DFT results

* tantalum hemicarbide (space group P3̄m1, no. 164), Bᵢ center, B₂H₆ and H₂ partial pressures of 1 bar each, compound formation neglected: PBEsol on rescaled r²SCAN geometries (remark: not checked against measurements; beyond the dilute limit, so only a formal value) log10 of the solubility in B atoms per host atom (100 °C) 7.4, log10 of the solubility in B atoms per host atom (400 °C) 6.2, log10 of the solubility in B atoms per host atom (800 °C) 5.8
* palladium silicide (space group P6̄2m, no. 189), Bᵢ center, B₂H₆ and H₂ partial pressures of 1 bar each, compound formation neglected: RPBE on rescaled r²SCAN geometries (remark: not checked against measurements; beyond the dilute limit, so only a formal value) log10 of the solubility in B atoms per host atom (400 °C) -1.8, log10 of the solubility in B atoms per host atom (800 °C) 1.0
* zirconium carbide (space group Fm3̄m, no. 225), Bᵢ center, B₂H₆ and H₂ partial pressures of 1 bar each, compound formation neglected: r²SCAN+rVV10 on rescaled r²SCAN geometries (remark: not checked against measurements) log10 of the solubility in B atoms per host atom (100 °C) -26.9, log10 of the solubility in B atoms per host atom (400 °C) -12.4, log10 of the solubility in B atoms per host atom (800 °C) -5.6